Q: What does r²SCAN give for Sn<sub>2</sub>ReZrS<sub>8</sub> (space group C2/m)?
A: The mean distance from the Re site to its 6 nearest neighbours is 2.391 Å.